Computed values

r2SCAN+rVV10 predicts that monoclinic (P21/c) Hf0.5Zr0.5O2 with Ca on 6.25% of the cation sites and compensating vacancies on 3.12% of the O sites (stress-free, one quasi-random Hf15Zr15Ca2O62 cell) has a Q_Bader(Ca), mean of 1.58 e, a Q_Bader(Hf), mean of 2.72 e, a Q_Bader(Zr), mean of 2.67 e and a Q_Bader(O), mean of -1.35 e.
r2SCAN+rVV10 predicts that Ca:HfO₂, monoclinic P21/c, with Ca on 3.12% of cation sites, compensating V_O on 1.56% and uncompensated V_O on 1.56% of O sites (stress-free, Hf₃₁CaO₆₂ SQS supercell, one configuration) has a Q_Bader(Ca), mean of 1.57 e, a Q_Bader(Hf), mean of 2.68 e and a Q_Bader(O), mean of -1.36 e.
r2SCAN+rVV10 gives t-ZrO₂ (space group P42/nmc) with 3.12% Ca on cation sites, 1.56% compensating V_O and 3.12% uncompensated V_O, each per O site (stress-free, Zr₃₁CaO₆₁ SQS supercell, one configuration) a Q_Bader(Ca), mean of 1.58 e, a Q_Bader(Zr), mean of 2.62 e and a Q_Bader(O), mean of -1.36 e.
r2SCAN+rVV10 gives monoclinic (P21/c) ZrO2 with Ca on 3.12% of the cation sites, compensating vacancies on 1.56% of the O sites and uncompensated vacancies on 1.56% of the O sites (stress-free, one quasi-random Zr31CaO62 cell) a Q_Bader(Ca), mean of 1.57 e, a Q_Bader(Zr), mean of 2.64 e and a Q_Bader(O), mean of -1.34 e.